Al3GaSb4 (P-43m); r2SCAN; compression modulus: 56 GPa
HfZrSiGeO8 (No. 6); MACE-MPA-0 (machine-learned potential); compression modulus: 121 GPa
K2RbTi3P3Br6 (P-62m); SevenNet-l3i5 (machine-learned potential); compression modulus: 36 GPa
ordered InP0.5Sb0.5 (No. 156); PBEsol; compression modulus: 51 GPa
Al4InAs3Sb2 (No. 8); PET-MAD-S 1.6 (machine-learned potential); compression modulus: 57 GPa
GaAlAsP (No. 24); GFN1-xTB (tight binding); compression modulus: 65 GPa
ZnHg3Cd4Te8 (No. 5); Stillinger-Weber (force field); compression modulus: 44 GPa
Ba2SrCaTi4O12 (No. 139); rigid-ion Morse (force field); compression modulus: 167 GPa
WGeSi (No. 107); PBE; compression modulus: 193 GPa
In2GaSb3 (No. 44); PET-OMAD-S (machine-learned potential); compression modulus: 45 GPa
BaSr3 (Fm-3m); PBE; compression modulus: 11 GPa
ordered Sc0.5Al0.5N (No. 5); PET-OMat-S+D3(BJ) (machine-learned potential); compression modulus: 230 GPa